DFT results

We ran r²SCAN on Si: silicon with 2 B added and 3 Si removed, in charge state −2, structure 5d238f and found that its energy from the start is -0.25 eV. We ran PBEsol on AlN: AlN with 2 C and 1 H added, structure bfbf6c and found that its energy from the start is 0.50 eV. When Ru: the Ru(0001) surface with 1 O and 2 H added, structure f5efc7 is calculated with PBEsol, the energy from the start is -1.29 eV. We ran PBEsol on HfO2: monoclinic HfO2 with 2 C and 2 F added, and 2 O removed, structure 927f59 and found that its energy from the start is -0.17 eV.